When trigonal Ge$_2$SbAlTe$_5$ [P3m1, no. 156] is calculated with rev-vdW-DF2 (remark: doubtful: the gap is so narrow that the bands may be crossed or inverted), the calculated direct gap E$_g$,dir is 0.507 eV.